formula & space group & theory & result & measured \\
\hline
corundum-type indium(III) oxide & - & PBE & mass density 6.963 g/cm^3; ⟨d_NN⟩ 2.156 Å; unit-cell parameter a 5.575 Å; c-axis length 14.76 Å; mean bond length at the In site for 6-fold coordination 2.222 Å & density = 7.31 g/cm³ (rhombohedral, calculated from the unit cell), a = 5.478, c = 14.51 Å (rhombohedral) \\
PbSbAsO6 & P312, #149 & PBE & mass density 6.472 g/cm^3; ⟨d_NN⟩ 1.977 Å; unit-cell parameter a 5.186 Å; c-axis length 5.505 Å; mean bond length at the As site for 6-fold coordination 1.884 Å; mean bond length at the Sb site for 6-fold coordination 2.017 Å & - \\
Mg6As2PBr3 & R32, #155 & PBEsol & mass density 3.113 g/cm^3; ⟨d_NN⟩ 2.657 Å; unit-cell parameter a 8.038 Å; c-axis length 16.19 Å; mean bond length at the P site for 5-fold coordination 2.631 Å; mean bond length at the As site for 5-fold coordination 2.715 Å & - \\
HfSnGe2Si2N8 & Pm, #6 & PBE & mass density 5.433 g/cm^3; ⟨d_NN⟩ 1.822 Å; unit-cell parameter a 8.207 Å; b 3.136 Å; c-axis length 8.223 Å; angle between the a and c axes of the conventional cell 118.1 degrees & - \\
Bi2Sb2STe2Se3 & Pm, #6 & PBE+D3(BJ) & mass density 6.848 g/cm^3; ⟨d_NN⟩ 2.849 Å; unit-cell parameter a 7.176 Å; b 4.140 Å; c-axis length 9.967 Å; angle between the a and c axes of the conventional cell 103.8 degrees & - \\
RbK3Hg2O4 & Amm2 & PBEsol & mass density 5.054 g/cm^3; ⟨d_NN⟩ 2.252 Å; unit-cell parameter a 5.591 Å; b 5.599 Å; c-axis length 14.02 Å; mean bond length at the K site for 5-fold coordination 2.789 Å & - \\
KNa2Au3Sb2 & R3m & PBE & mass density 6.611 g/cm^3; ⟨d_NN⟩ 2.964 Å; unit-cell parameter a 6.045 Å; c-axis length 21.90 Å; mean bond length at the K site for 14-fold coordination 3.703 Å; mean bond length at the Na site for 14-fold coordination 3.657 Å & - \\
Li2BiNbO6 & C2/m, #12 & PBEsol & mass density 5.357 g/cm^3; ⟨d_NN⟩ 2.024 Å; unit-cell parameter a 5.156 Å; b 9.849 Å; c-axis length 10.29 Å; angle between the a and c axes of the conventional cell 102.2 degrees & - \\
ordered Al0.5Ga0.5Sb & P-4m2, #115 & PBE & mass density 4.687 g/cm^3; ⟨d_NN⟩ 2.695 Å; unit-cell parameter a 4.404 Å; c-axis length 6.215 Å; mean bond length at the Ga site for 4-fold coordination 2.694 Å; mean bond length at the Al site for 4-fold coordination 2.696 Å & - \\
ordered Al0.5In0.5 & P4/mmm, #123 & PBE & mass density 5.308 g/cm^3; ⟨d_NN⟩ 3.076 Å; mean bond length at the Al site for 12-fold coordination 3.157 Å; mean bond length at the In site for 12-fold coordination 3.157 Å & - \\
Ca2TiNbO6 & P4/mmm & PBE & mass density 4.240 g/cm^3; ⟨d_NN⟩ 2.110 Å; unit-cell parameter a 3.958 Å; c-axis length 7.921 Å; mean bond length at the Ca site for 12-fold coordination 2.804 Å & - \\
Zn4Se3O & P-43m & PBEsol & mass density 5.524 g/cm^3; ⟨d_NN⟩ 2.194 Å; unit-cell parameter a 5.367 Å; mean bond length at the Se site for 4-fold coordination 2.428 Å; mean bond length at the O site for 4-fold coordination 2.053 Å & - \\
ordered Al1.5In0.5S3 & R3, #146 & PBEsol & mass density 3.542 g/cm^3; ⟨d_NN⟩ 2.397 Å; unit-cell parameter a 6.160 Å; c-axis length 16.61 Å; mean bond length at the Al site for 6-fold coordination 2.421 Å; mean bond length at the In site for 6-fold coordination 2.604 Å & - \\
Ba2SrTi3O9 & P-3m1 & r2SCAN & mass density 5.766 g/cm^3; ⟨d_NN⟩ 2.144 Å; unit-cell parameter a 5.610 Å; c-axis length 6.865 Å; mean bond length at the Ba site for 12-fold coordination 2.811 Å; mean bond length at the Sr site for 12-fold coordination 2.790 Å & - \\
ordered Zn0.25Cd0.75S & P-43m, #215 & PBE & mass density 4.500 g/cm^3; ⟨d_NN⟩ 2.449 Å; unit-cell parameter a 5.808 Å; mean bond length at the Zn site for 4-fold coordination 2.382 Å; mean bond length at the Cd site for 4-fold coordination 2.562 Å & - \\
Na2H8AsPO10 & Pm, #6 & PBEsol & mass density 2.433 g/cm^3; ⟨d_NN⟩ 1.292 Å; unit-cell parameter a 5.410 Å; b 6.995 Å; c-axis length 5.780 Å; angle between the a and c axes of the conventional cell 93.53 degrees & - \\
ordered Ta0.75Nb0.25C & Pm-3m, #221 & PBE & mass density 12.64 g/cm^3; ⟨d_NN⟩ 2.239 Å; unit-cell parameter a 4.479 Å; mean bond length at the Ta site for 6-fold coordination 2.239 Å; mean bond length at the Nb site for 6-fold coordination 2.239 Å & - \\
Au2Ag7In3 & Amm2, #38 & PBEsol & mass density 11.40 g/cm^3; ⟨d_NN⟩ 2.868 Å; unit-cell parameter a 9.297 Å; b 2.981 Å; c-axis length 15.69 Å; mean bond length at the In site for 12-fold coordination 2.973 Å & - \\
Na2Se2S & Cmc2_1, #36 & r2SCAN & mass density 3.282 g/cm^3; ⟨d_NN⟩ 2.523 Å; unit-cell parameter a 7.225 Å; b 9.509 Å; c-axis length 6.952 Å; ⟨d_NN⟩ for S 2.252 Å & - \\
BaSrZrTiO6 & Pmm2, #25 & PBEsol & mass density 5.679 g/cm^3; ⟨d_NN⟩ 2.109 Å; unit-cell parameter a 5.694 Å; b 5.702 Å; c-axis length 4.143 Å; mean bond length at the Ba site for 12-fold coordination 2.889 Å & - \\
InGaO3 & R3c, #161 & PBEsol & mass density 6.981 g/cm^3; ⟨d_NN⟩ 1.979 Å; unit-cell parameter a 5.268 Å; c-axis length 13.81 Å; mean bond length at the In site for 6-fold coordination 2.184 Å; mean bond length at the Ga site for 6-fold coordination 2.025 Å & - \\
ordered ZnTe0.75S0.25 & P-43m, #215 & PBEsol & mass density 5.487 g/cm^3; ⟨d_NN⟩ 2.471 Å; unit-cell parameter a 5.894 Å; mean bond length at the Te site for 4-fold coordination 2.612 Å; mean bond length at the S site for 4-fold coordination 2.386 Å & - \\
Ag2TaSbO6 & R-3, #148 & PBE & mass density 8.271 g/cm^3; ⟨d_NN⟩ 2.089 Å; unit-cell parameter a 5.557 Å; mean bond length at the Ta site for 6-fold coordination 2.009 Å; mean bond length at the Sb site for 6-fold coordination 2.011 Å & - \\
AlInB4N3P3 & Cm, #8 & PBEsol & mass density 4.002 g/cm^3; ⟨d_NN⟩ 1.776 Å; unit-cell parameter a 11.63 Å; b 3.040 Å; c-axis length 7.790 Å; angle between the a and c axes of the conventional cell 105.4 degrees & - \\